Simulation summary

compound & functional & remark & result \\
\hline
Fm-3m Ag(111) on Fm-3m NaH(100) & r2SCAN+rVV10 with HSE06 band edges & this method failed a lab check: a barrier's change between two metals on one substrate & Ec − EF at the interface 2.08 eV; EF − Ev at the interface 2.81 eV \\
tetragonal TiAl3(001)/tetragonal TmOI(001) interface, lattice match 2 & r2SCAN+rVV10 with HSE06 band edges & this method failed a lab check: a barrier's change between two metals on one substrate; 4f levels left out & Ec − EF at the interface 1.00 eV; EF − Ev at the interface 3.01 eV \\
hexagonal WN(10-12)/tetragonal Ba2ZrO4(001) interface, lattice match 2 & r2SCAN+rVV10 with HSE06 band edges & this method failed a lab check: a barrier's change between two metals on one substrate & Ec − EF at the interface 0.812 eV; EF − Ev at the interface 3.80 eV \\
PdSi deposited on InGaAs2(110) & r2SCAN with HSE06 band edges & this method failed a lab check: a barrier's change between two contacts on one III–V crystal; this method failed a lab check: a barrier's change between two nitrides or other such compounds on Si or Ge & Ec − EF at the interface -0.0209 eV; EF − Ev at the interface 0.540 eV \\
interface between RuAl(110) and rock salt-type NaCl(110) & r2SCAN+rVV10 with HSE06 band edges & - & Ec − EF at the interface 2.73 eV \\
cubic Co2FeAl(111)/trigonal La2O3(01-11) interface, lattice match 2 & r2SCAN+rVV10 with HSE06 band edges & this method failed a lab check: a barrier's change between two metals on one substrate & Ec − EF at the interface 1.58 eV; EF − Ev at the interface 3.69 eV \\
amorphous BeO on GaN & r2SCAN with hybrid band edges & a learned potential made the glass; this method failed a lab check: barrier for electrons & conduction band discontinuity ΔEc (positive if higher in BeO) 3.13 eV \\
orthorhombic NiGe(011)/rhombohedral MgB9N(10-11) interface & r2SCAN+rVV10 with HSE06 band edges & this method failed a lab check: a barrier's change between two metals on one substrate & Ec − EF at the interface 1.29 eV; EF − Ev at the interface 1.06 eV \\